crystal	space group	system	theory	remark	change in relaxed work of separation per O atom (bulk-to-surface segregation energy, negative if embrittling) [eV]	relative change in relaxed work of separation with respect to the pure crystal [%]	relaxed work of separation W$_{sep}$ (both surfaces combined) [J m-2]
Ru	P63/mmc	cleavage through a sheet of interstitial O in the (0001) plane, 3.95 O per nm² or 1 per 4 primitive cells of the plane, neutral cell, cut between atomic planes 2.13 Å apart	RPBE on rescaled r²SCAN geometries	not checked against measurements	-4.02	-51.0	2.38